Formula & System & Theory & Remark & Nuclear quadrupole coupling constant C_Q of ¹⁷O [MHz] & η (EFG) \\
\hline
amorphous mixed oxide of indium, gallium and zinc in the atomic proportions 1:1:4 & O atom (bonded to 2 Ga and 1 Zn at 1.85 to 1.92 Å), defect-free, quenched sample 1 & r2SCAN meta-GGA & such values missed their lab check; a learned potential made the glass & 5.58 & 0.30 \\
a-InGaZnO$_{4}$ obtained at a quenching rate of 3 K ps⁻¹ & O atom (of a hydroxyl; neighbours Ga at 2.00 Å (which has 5 O), In at 2.17 Å (6 O); H at 0.987 Å; 0.99 Å from the defect) at interstitial H (charge -1; as a hydroxyl; nearest metals Ga at 2.4 Å, In at 2.5 Å, In at 2.8 Å, In at 3.2 Å and Zn at 3.3 Å) & LAK on r²SCAN geometries & such values missed their lab check; a learned potential made the glass; it may ionize in a larger cell; metals trap two of the electrons, and in HSE06 such forms are almost never as stable as charge +1; includes a lasting rearrangement of the glass; the sign means little, as η is near 1 & -5.18 & 0.91 \\